Calculated properties

With r2SCAN+rVV10, we obtain for La7GaBi2N2 (space group I4/mmm) a partial DOS of La 5d states at E_F per eV and La atom of 0.85, a partial DOS of La 4f states at E_F per eV and La atom of 0.11, a partial DOS of Ga 4s states at E_F per eV and Ga atom of 0.006, a partial DOS of Ga 4p states at E_F per eV and Ga atom of 0.35, a partial DOS of Bi 6s states at E_F per eV and Bi atom of 0.007 and a partial DOS of Bi 6p states at E_F per eV and Bi atom of 0.14. With r2SCAN, we obtain for Ag2Au4CaGa (space group R-3m, #166) a partial DOS of Ca 3d states at E_F per eV and Ca atom of 0.29, a partial DOS of Ag 4d states at E_F per eV and Ag atom of 0.039, a partial DOS of Au 5d states at E_F per eV and Au atom of 0.060, a partial DOS of Ga 4s states at E_F per eV and Ga atom of 0.12 and a partial DOS of Ga 4p states at E_F per eV and Ga atom of 0.32. Calculations on TiRhCu (space group Pnma) with r2SCAN yield a partial DOS of Ti 3d states at E_F per eV and Ti atom of 0.99, a partial DOS of Rh 4d states at E_F per eV and Rh atom of 0.25 and a partial DOS of Cu 3d states at E_F per eV and Cu atom of 0.15. With r2SCAN, we obtain for Co3Mn (space group I4/mmm, #139) a partial DOS of Mn 3d states at E_F per eV and Mn atom of 0.31 and a partial DOS of Co 3d states at E_F per eV and Co atom of 0.78. Calculations on Ca3Pd2Sn4 (space group C2/m, #12) with r2SCAN yield a partial DOS of Ca 3d states at E_F per eV and Ca atom of 0.37, a partial DOS of Pd 4d states at E_F per eV and Pd atom of 0.23, a partial DOS of Sn 5s states at E_F per eV and Sn atom of 0.037 and a partial DOS of Sn 5p states at E_F per eV and Sn atom of 0.50. With r2SCAN, we obtain for Ni2PdTe4 (space group Fd-3m, #227) a partial DOS of Ni 3d states at E_F per eV and Ni atom of 0.58, a partial DOS of Pd 4d states at E_F per eV and Pd atom of 0.28, a partial DOS of Te 5s states at E_F per eV and Te atom of 0.040 and a partial DOS of Te 5p states at E_F per eV and Te atom of 0.45. With r2SCAN, we obtain for Rh (space group Cmcm, #63) a partial DOS of Rh 4d states at E_F per eV and Rh atom of 1.42. Calculations on CuMg3Pd2 (space group Cmmm, #65) with r2SCAN yield a partial DOS of Pd 4d states at E_F per eV and Pd atom of 0.17 and a partial DOS of Cu 3d states at E_F per eV and Cu atom of 0.061. With r2SCAN, we obtain for Ir2Sc5 (space group C2/c, #15) a partial DOS of Sc 3d states at E_F per eV and Sc atom of 0.92 and a partial DOS of Ir 5d states at E_F per eV and Ir atom of 0.13. With r2SCAN, we obtain for Fe2Rh (space group Cmcm) a partial DOS of Fe 3d states at E_F per eV and Fe atom of 0.38 and a partial DOS of Rh 4d states at E_F per eV and Rh atom of 0.18. Calculations on Ru3Ta (space group P-6m2, #187) with r2SCAN yield a partial DOS of Ta 5d states at E_F per eV and Ta atom of 0.84 and a partial DOS of Ru 4d states at E_F per eV and Ru atom of 0.89. With r2SCAN, we obtain for GaV12Zn3 (space group Pmmm, #47) a partial DOS of V 3d states at E_F per eV and V atom of 1.13, a partial DOS of Zn 3d states at E_F per eV and Zn atom of 0.037, a partial DOS of Ga 4s states at E_F per eV and Ga atom of 0.026 and a partial DOS of Ga 4p states at E_F per eV and Ga atom of 0.21. Calculations on Al3Sr3Zn (space group C2/m, #12) with r2SCAN yield a partial DOS of Sr 4d states at E_F per eV and Sr atom of 0.46, a partial DOS of Zn 3d states at E_F per eV and Zn atom of 0.008 and a partial DOS of Al 3p states at E_F per eV and Al atom of 0.55. Calculations on Al2InZr (space group P4/mmm, #123) with r2SCAN yield a partial DOS of Zr 4d states at E_F per eV and Zr atom of 0.97, a partial DOS of In 5s states at E_F per eV and In atom of 0.056, a partial DOS of In 5p states at E_F per eV and In atom of 0.27 and a partial DOS of Al 3p states at E_F per eV and Al atom of 0.20. With r2SCAN, we obtain for GaPt5Si (space group P4/mmm, #123) a partial DOS of Pt 5d states at E_F per eV and Pt atom of 0.48, a partial DOS of Ga 4s states at E_F per eV and Ga atom of 0.14, a partial DOS of Ga 4p states at E_F per eV and Ga atom of 0.12 and a partial DOS of Si 3p states at E_F per eV and Si atom of 0.24. With r2SCAN, we obtain for TiNb3Ga2N2 (space group P3m1) a partial DOS of Ti 3d states at E_F per eV and Ti atom of 0.84, a partial DOS of Nb 4d states at E_F per eV and Nb atom of 0.52, a partial DOS of Ga 4s states at E_F per eV and Ga atom of 0.015, a partial DOS of Ga 4p states at E_F per eV and Ga atom of 0.064 and a partial DOS of N 2p states at E_F per eV and N atom of 0.062.